First-principles data

compound; space group; system; method; remark; result
Cu3Au2Sn; C2; -; vdW-DF3-opt2; -; V/N 15.4 Å³/atom
Ru5Co; P-3m1; Cu atom occupying a Co lattice site (CuCo), 25% Cu-doped; r2SCAN-L; -; "mean density of states in a window of roughly ±0.4 eV centred on EF 0.904 states/eV per atom; spin polarization around the Fermi energy -3.54 %; maximum site-projected spin moment 1.360 Bohr magnetons"
ScBiSb2Se6; -; neutral Se-site vacancy (VSe) (site 6 of 6) in a sheet, simulation box of 20 atoms; GGA-PBEsol; doubtful; electron affinity 4.40 eV
SnSi3; P-4m2; As substituting for Sn (site 2 of 2), 1 in 6; LDA; -; theoretical energy separation between the highest filled and lowest empty states 0.000 eV
Heusler DyPd2Pb; -; -; HSE; -; "mean density of states in a window of roughly ±0.4 eV centred on EF 1.232 states/eV per atom; spin polarization around the Fermi energy -69.34 %; maximum site-projected spin moment 5.029 Bohr magnetons"
CaIrP; P2_13; Co atom occupying an Ir lattice site (CoIr), 1/8 substitution; HSE12s; -; mean density of states in a window of roughly ±0.4 eV centred on EF 0.190 states/eV per atom
CuZnF5; C2/c; neutral F-site vacancy (VF) (site 3 of 3), simulation box of 28 atoms; HLE16; not the ground state; "total magnetization of the cell 7.002 Bohr magnetons; maximum site-projected spin moment 0.873 Bohr magnetons"
TaV5Nb; P-1; -; PET-OMat-S (machine-learned potential); -; heat of formation 0.05 eV per atom
Fe2Ni12AlGa; I4/mmm; -; MACE-MPA-0 (machine-learned potential); -; heat of formation -0.23 eV per atom
Ba2SrV3O9; P-3m1; -; rVV10; -; mean density of states in a window of roughly ±0.4 eV centred on EF 0.383 states/eV per atom
MnNi2Zn; Fm-3m; (110) surface, 8.0 Å film; HSE; -; E_vac − EF 4.28 eV
HfPdNiAl; P-6m2; neutral Ni on the Pd site (NiPd), simulation box of 32 atoms; GGA-PBEsol; -; mean density of states in a window of roughly ±0.4 eV centred on EF 0.558 states/eV per atom
Ta5NbW; Cm; -; r²SCAN; -; "average nearest-neighbor distance around Ta (CN = 8) 2.858 Å; average nearest-neighbor distance around Nb (CN = 8) 2.842 Å"
Cu8Sb; I4/mmm; neutral Cu-site vacancy (VCu) (next to 11 Cu and 1 Sb), simulation box of 27 atoms; GGA-PBEsol; -; mean density of states in a window of roughly ±0.4 eV centred on EF 0.320 states/eV per atom
Fr2AsOF5(100) slab; I4mm; 9.5 Å slab; HISS; -; electron affinity 1.74 eV
La3Cu4P4O2(101) slab; I4/mmm; 3.9 Å slab; HSE; doubtful; E_vac − EF 4.43 eV
Mg4IrPtAl2; P-6m2; (11-20) surface, 10.8 Å film; SG4; -; mean density of states in a window of roughly ±0.2 eV centred on EF 0.544 states/eV per atom
Hf2ZrC3; I4/mmm; -; rMS-RPBEl; doubtful: it includes the strain energy of another functional's geometry; heat of formation -0.98 eV per atom
Ba2Pd4ZnIn3; C222; neutral Pd on the In site (PdIn) (4-fold site), 30-atom supercell, elemental reference states; PET-OMAD-S (machine-learned potential); -; formation enthalpy 0.61 eV
Sr4Zn2AlSi5; P-6m2; Hg atom occupying a Zn lattice site (HgZn), 1/6 substitution; r²SCAN; doubtful: the cells may differ in a second way, such as a distortion that only some of them made, so their differences needn't come from the stated change; substitution energy E_sub 0.16 eV
CaHf3N4; P6_3/mmc; -; GGA-PBEsol; -; "mean density of states in a window of roughly ±0.4 eV centred on EF 0.232 states/eV per atom; G_VRH 152.8 GPa; Young's modulus E in the Hill approximation 372.8 GPa; stiffness matrix element C11 437.6 GPa; stiffness matrix element C12 116.8 GPa; stiffness matrix element C13 115.5 GPa"
Nb2FePtSn2; I-42d; -; LDA; -; heat of formation -0.40 eV per atom
MnAu3Al2; C2/m; -; GGA-PBEsol; not the ground state; "mean density of states in a window of roughly ±0.4 eV centred on EF 0.382 states/eV per atom; spin polarization around the Fermi energy -28.91 %; maximum site-projected spin moment 3.800 Bohr magnetons"
Cd8S5SeTe2; Pmm2; Mn substituting for Cd (site 1 of 6), 1 in 16; HSE; -; "theoretical largest Eg near the Fermi energy 1.309 eV; theoretical energy separation between the highest filled and lowest empty states 1.309 eV; total magnetization of the cell 5 Bohr magnetons; maximum site-projected spin moment 4.470 Bohr magnetons"
Sc2Pt10SbAs; I4/mmm; -; MS2; doubtful: it includes the strain energy of another functional's geometry; mixing energy relative to ScPt5Sb and ScPt5As in the P4/mmm structure 14.44 meV/atom
Sc3TiFe8; R3m; neutral Sc-site vacancy (VSc) (next to 12 Fe, 1 Sc and 3 Ti), 36-atom supercell, elemental reference states; SOGGA; doubtful: it includes the strain energy of another functional's geometry; formation enthalpy 4.65 eV
TlCuZrSe3; Cmcm; neutral Zr on the Tl site (ZrTl), simulation box of 36 atoms; r²SCAN; -; "theoretical largest Eg near the Fermi energy 0.360 eV; theoretical energy separation between the highest filled and lowest empty states 0.000 eV"
PtNi2Cu3; R-3m; -; r²SCAN; -; V/N 11.9 Å³/atom
Mn5Si3-type pentatitanium trisilicide; -; Cr atom occupying a Ti lattice site (CrTi) (15-fold site), 1/20 substitution; r²SCAN; -; "a-axis length 7.439 Å; lattice parameter c 5.112 Å; average distance from the impurity site to the 15 nearest atoms 2.978 Å; relative change in mean atomic volume -0.417 %"
Cu3Mo2O9; P-1; Se atom occupying a Cu lattice site (SeCu) (site 1 of 3), 1/6 substitution; TASK; -; "total magnetization of the cell 2.991 Bohr magnetons; maximum site-projected spin moment 0.574 Bohr magnetons"
Ta2Nb4CN5; C2/m; -; GGA-PBEsol; without LO-TO splitting; ω_max(Γ) 738 cm-1
Pt5Ag; P4/mmm; -; EAM (force field); -; V/N 15.2 Å³/atom